{"compound": "[CeCl2(OH)(H2O)5](aq)", "system": "dodecahedral, doublet", "method": "ωB97M-V/SMD//B3LYP-D4 with no outer waters", "lowest Wiberg bond order from Ce to Cl": 0.37, "highest Wiberg bond order from Ce to Cl": 0.55, "Wiberg bond order from Ce to hydroxide": 0.82, "lowest Wiberg bond order from Ce to water": 0.24, "highest Wiberg bond order from Ce to water": 0.27}